## SrIrGa4 (No. 63)
r2SCAN results
nearest neighbours (Ir–Ga): 2.46 Å
nearest neighbours (Ga–Ga): 2.67 Å
nearest neighbours (Sr–Ga): 3.09 Å